Q: What does r²SCAN give for an Ag atom dissolved interstitially in amorphous Si3N4 (charge state +1, averaged over cells) (remark: a learned potential made the glass)?
A: The QTAIM charge of Ag at the transition state of migration is 0.46 e, the total magnetic moment at the transition state of migration is 0.0 μB, the d_NN(Ag) at the migration transition state is 2.15 Å and the strain energy of the glass at the transition state of migration is 1.80 eV.